1. CdI2-type SiS2, ruthenium at the silicon position, 1 in 9: r²SCAN+D3(BJ) net spin moment of the cell 2 μB, largest spin moment on one atom 1.160 μB
2. K3AlO3 (C2/m), neutral Al vacancy, 28-atom cell: r²SCAN+rVV10 net spin moment of the cell 3 μB, largest spin moment on one atom 0.912 μB
3. Cu2SnBr6, neutral bromine vacancy in a sheet, 36-atom cell: PBEsol (remark: doubtful) net spin moment of the cell 0.500 μB, largest spin moment on one atom 0.084 μB
4. CsMg4Bi3 (P4/mmm), neutral bismuth vacancy (4-fold site), 32-atom cell: PBEsol net spin moment of the cell 1 μB, largest spin moment on one atom 0.075 μB
5. Ga6NP3As2 (Pm), neutral arsenic vacancy (site 1 of 2), 24-atom cell: PBEsol (remark: doubtful) net spin moment of the cell 0.119 μB, largest spin moment on one atom 0.011 μB
6. MgScCrS4 (Imma), Hf substituting for Sc, 1 in 4: r²SCAN (remark: doubtful: the moment doesn't fit the electron count, so bands are partly filled on this k-mesh) net spin moment of the cell 12.86 μB, largest spin moment on one atom 3.078 μB
7. SnTi3O7 (P2_1/m), bismuth at the tin position, 1 in 4: PBEsol (remark: doubtful) net spin moment of the cell 0.258 μB, largest spin moment on one atom 0.035 μB
8. cubic SrFeO3, zirconium at the strontium position, 25% Zr: HSE06 net spin moment of the cell 17.98 μB, largest spin moment on one atom 3.963 μB